compound; symmetry; case; functional; remark; result
second transition state in the aqueous cleavage of the Si-O bond of Si(CH3)(OH)2-OH (a cluster model of a low-k organosilicate) by water (helped by H3PO4); -; "3 further explicit waters, etchant at 1 mol/L, associative path; at this point: Si-O breaks and 2 H transfers"; B3LYP-D4/C-PCM; -; "d(Si–O) for the bond to the leaving group 2.033 Å; magnitude of the imaginary vibrational frequency 296 1/cm"
α-cristobalite SiO2(101) with 4.9 single silanols per nm²; -; "C atom (in a molecule with no bond to the surface; bonded to H, 2 C and Mo; one of 12 alike) of intact adsorbed Mo(C6H6)2, coverage 0.61 per nm²"; r²SCAN ΔSCF on r²SCAN+rVV10 geometries; its lab check passed, but had no case like this; C 1s binding energy (referenced to the vacuum level of the adsorbate-free surface, calibrated to one measured line) 290.04 eV
amorphous Ga2O3 (a-Ga2O3); -; O atom (bonded to 3 Ga at 1.82 to 1.98 Å) (the lower in coupling of 2 such), defect-free quenched configuration #5; HSE06 on r²SCAN geometries; "such values missed their lab check; a learned potential made the glass"; electric quadrupole coupling constant C_Q of the O-17 nucleus 4.73 MHz
amorphous indium gallium zinc oxide with an atomic ratio of In:Ga:Zn = 2:3:1; -; In atom (bonded to 5 O at 2.08 to 2.18 Å), defect-free quenched configuration #7; HSE06 on r²SCAN geometries; "such values missed their lab check, which had only other elements; a learned potential made the glass"; nuclear quadrupole interaction constant C_Q(¹¹⁵In) 263 MHz
tungsten carbide (WC); #187; Os in solid solution, rich limits from the elemental reference phases or the onset of spontaneous vacancy formation, neglecting secondary compound phases; r2SCAN meta-GGA; not checked against measurements; "activation energy for interstitial diffusion at equilibrium under W-rich conditions, referenced to the most stable site 11.91 eV; activation energy for interstitial diffusion at equilibrium under C-rich conditions, referenced to the most stable site 12.38 eV"
In0.5Ga0.5As(110) (clean surface); -; "surface In atom (bonded to 3 As, and to Br of the adsorbate; 0.3 Å below the adsorbate-free surface's top heavy atom) beside reacted HBr (split into Br (on In) and H (on As)), surface coverage 0.69 nm⁻²"; r²SCAN ΔSCF on r²SCAN+rVV10 geometries; "its lab check passed, but had no case like this; the alloy is an ordered stand-in; its calibration, in a metal, may not carry over; other products may be lower"; In 3d5/2 binding energy (referenced to the vacuum level of the adsorbate-free surface, calibrated to one measured line) 448.83 eV
tungsten mononitride (WN); #221; B bound to the W vacancy, vacancy creation plus B insertion beside 3 N, B2H6 dissociating to supply B and give off H2, removed W at the pure element's chemical potential; r2SCAN meta-GGA; not checked against measurements; "solution energy without ZPE correction 3.03 eV; heat of solution with zero-point correction 2.73 eV"
MoSi2; I4/mmm; free-standing 0.59 nm thick (101) film, 6 atomic layers, both faces Si-terminated and cut 0.99 Å above the next Mo layer, with 7.4 N atoms/nm² adsorbed in an ordered layer on the top face, 300 K, current along [010]; RPBE on rescaled r²SCAN geometries; "not checked against measurements; partly reconstructed from the ideal cut; functionals differ widely on its moments"; "Sharvin conductance per unit width 4.27 G₀/nm; Sharvin conductance per unit area 0.553 ×10¹⁵ S/m²; per-area ballistic conductance ratio (G/A)/(G/A)_bulk 4.96; relative conductivity σ/σ_bulk (constant-τ approximation, same τ for both) 2.95; ballistic conductance ratio G/G_clean (same crystallographic direction) 0.863"